formula  symmetry  method  minimum first-shell distance around Te [Å]  d_max from Te to its first coordination shell [Å]
Mo₂TeS₃  Cm  PBE+D3(BJ)  2.700  2.705
Nb2W2Se7Te  Cm  PBE+D3(BJ)  2.726  2.774
Pb₈Se₇Te  C2/m  r²SCAN  3.195  3.200
NbW₃Se₆Te₂  Pm  PBE+D3(BJ)  2.722  2.768
Zn10SSe8Te  Cm  GGA-PBEsol  2.563  2.592
BiSbTe₃  P2₁/m  PBE+D3(BJ)  2.939  3.226
PdNiTe4  P2/m  PBE+D3(BJ)  2.582  2.699
Ge2SeTe  Cm  r²SCAN  2.779  3.408